Calculated properties

formula; symmetry; system; method; remark; result
monoclinic TaNbO₅; C2/m, #12; -3.6% [010] uniaxial strain; r2SCAN; doubtful; energy relative to the unstrained structure 24.60 meV atom⁻¹
antiperovskite Fe₃PdN; -; under biaxial strain of +2.4% in the (001) plane; MACE-MPA-0 (machine-learned potential); -; "energy relative to the unstrained structure 9.300 meV atom⁻¹; ⟨σ∥⟩ (tension positive) 5.295 GPa"
γ-copper monoiodide; F4̄3m, #216; under biaxial strain of -1% in the (111) plane; PET-MAD-S 1.6 (machine-learned potential); -; "energy relative to the unstrained structure 1.485 meV atom⁻¹; ⟨σ∥⟩ (tension positive) -0.873 GPa"
half-Heusler yttrium platinum antimonide; -; under biaxial strain of -2% in the (001) plane; r2SCAN+SOC; -; "energy relative to the unstrained structure 11.88 meV atom⁻¹; ⟨σ∥⟩ (tension positive) -4.112 GPa"
hexagonal Mg₁₄AgSb; P6̄m2, #187; -1% [0001] uniaxial strain; SevenNet-l3i5 (machine-learned potential); -; "energy relative to the unstrained structure 0.209 meV atom⁻¹; axial stress under uniaxial loading (tensile positive) -0.274 GPa"
rhombohedral In₂GaAl₂P₅; R3m, #160; +3.6% [11̄00] uniaxial strain; PBEsol; -; "energy relative to the unstrained structure 9.492 meV atom⁻¹; axial stress under uniaxial loading (tensile positive) 3.825 GPa"
indium monoarsenide; -; under biaxial strain of -3% in the (001) plane; SCAN; -; "energy relative to the unstrained structure 14.53 meV atom⁻¹; ⟨σ∥⟩ (tension positive) -2.679 GPa"
rutile tin(IV) oxide; -; under biaxial strain of -1.2% in the (110) plane; PET-MAD-S 1.6 (machine-learned potential); -; "energy relative to the unstrained structure 6.214 meV atom⁻¹; ⟨σ∥⟩ (tension positive) -6.947 GPa"
InGaAlN3; Cmc21; +0.5% biaxial strain in the (010) plane; PBEsol; -; "energy relative to the unstrained structure 0.558 meV atom⁻¹; ⟨σ∥⟩ (tension positive) 1.585 GPa"
tetragonal ordered Mg₀.₅Hg₀.₅I₂; P4̄m2, #115; under biaxial strain of +1.5% in the (001) plane; optB88-vdW; -; "energy relative to the unstrained structure 1.057 meV atom⁻¹; ⟨σ∥⟩ (tension positive) 0.271 GPa"
trigonal Al₂NP; P3m1, #156; under biaxial strain of +1.2% in the (0001) plane; PBE; -; "energy relative to the unstrained structure 2.975 meV atom⁻¹; ⟨σ∥⟩ (tension positive) 2.531 GPa"
trigonal ordered AlP₀.₅Sb₀.₅; P3m1, #156; -1% [112̄0] uniaxial strain; CHGNet 0.3.0 (machine-learned potential); -; "energy relative to the unstrained structure 0.399 meV atom⁻¹; axial stress under uniaxial loading (tensile positive) -0.434 GPa"
rhombohedral MgCdSSe; R3m, #160; +1.2% [0001] uniaxial strain; PET-OMat-S (machine-learned potential); -; "energy relative to the unstrained structure 0.818 meV atom⁻¹; axial stress under uniaxial loading (tensile positive) 0.804 GPa"
anatase titanium(IV) oxide; -; under biaxial strain of -0.5% in the (110) plane; PBEsol; -; "energy relative to the unstrained structure 0.445 meV atom⁻¹; ⟨σ∥⟩ (tension positive) -1.084 GPa"
monoclinic Sn₂Ge₃SSe₄; Cm, #8; under biaxial strain of +1% in the (001) plane; r2SCAN; -; "energy relative to the unstrained structure 1.466 meV atom⁻¹; ⟨σ∥⟩ (tension positive) 1.013 GPa"
Cr3Si-type Mo₃Pt; -; under biaxial strain of +2% in the (111) plane, other dimensions fixed; PBE; -; "energy relative to the unstrained structure 20.39 meV atom⁻¹; ⟨σ∥⟩ (tension positive) 9.993 GPa"